Calculated properties

Q: What does r²SCAN give for a random alloy of CuAl0.233Sc0.767O2 in R-3m?
A: The mixing enthalpy is 28.4 meV/atom, the solid-solution interaction parameter W is 0.635 eV per shared site, the density ρ is 4.70 g/cm^3 and the volume expansion relative to Vegard's rule is 0.1 %.

Q: What does r²SCAN give for a randomly substituted solid solution of CuGa0.9Sc0.1O2 in R-3m?
A: The mixing enthalpy is 10.1 meV/atom, the solid-solution interaction parameter W is 0.448 eV per shared site, the density ρ is 6.11 g/cm^3 and the volume expansion relative to Vegard's rule is 0.0 %.